{"compound": "ordered CdSe0.5Te0.5", "space_group": "I-42d", "method": "revTPSS", "remark": "doubtful: it includes the strain energy of another functional's geometry", "E_f [eV/atom]": -0.4}
{"compound": "Ca2 Ge1 N4 Si1", "space_group": "I-4", "method": "r2SCAN", "E_f [eV/atom]": -1.1}
{"compound": "As1 Ba1 Br1 Sr1", "space_group": "R3m", "method": "r2SCAN", "E_f [eV/atom]": -1.9}
{"compound": "NiAs-type BeTe", "space_group": "P6_3/mmc", "method": "r2SCAN", "E_f [eV/atom]": 0.1}
{"compound": "C1 Ge3 Pb2", "space_group": "Cm", "method": "GAM", "E_f [eV/atom]": 0.7}
{"compound": "Al1 O4 W1", "space_group": "Cmmm", "method": "r2SCAN", "E_f [eV/atom]": -2.7}
{"compound": "Ba1 Mg1 O1 Sr2", "space_group": "P4/mmm", "method": "HSE06", "E_f [eV/atom]": -1.0}
{"compound": "Ag1 Au5 Sn2", "space_group": "I4/mmm", "method": "SOGGA", "E_f [eV/atom]": -0.1}